According to r²SCAN, the (010) surface of Mo2AsS2 in P21/m (9.5 Å film) has a WF of 4.5 eV.